La<sub>3</sub>YPo<sub>4</sub> in Pm-3m / HISS (remark: doubtful: the cell and its end members may not have kept one structure) / energy of mixing from LaPo and YPo in the Fm-3m structure 21.15 meV/atom
LaYPo2 in P4/mmm / PET-MAD-S 1.6 (machine-learned potential) (remark: doubtful: the cell and its end members may not have kept one structure) / energy of mixing from LaPo and YPo in the Fm-3m structure 11.86 meV/atom